r2SCAN+rVV10 predicts that a ferroelectric o-phase (Pca21) Hf0.5Zr0.5O2 (001) layer between two grounded Ti-terminated TiN (111) contacts (8 cation planes thick, ordered alloy, rock-salt TiN strained to fit the film, abrupt single-domain model, polarization counted from cubic fluorite, polarized from bottom to top, with one O vacancy between cation planes 2 and 3 from the bottom, on a site that is threefold in the bulk, one per 79 Å², neutral cell, planes counted from the interface that the polarization points away from) (remark: not checked against measurements; the film became distorted at an interface) has a polar cation–anion off-centring along the film normal in cation layer 2 of 0.24 Å, a polar cation–anion off-centring along the film normal in cation layer 3 of 0.26 Å, a polar cation–anion off-centring along the film normal in cation layer 4 of 0.26 Å, a polar cation–anion off-centring along the film normal in cation layer 5 of 0.26 Å, a polar cation–anion off-centring along the film normal in cation layer 6 of 0.26 Å and a polar cation–anion off-centring along the film normal in cation layer 7 of 0.17 Å.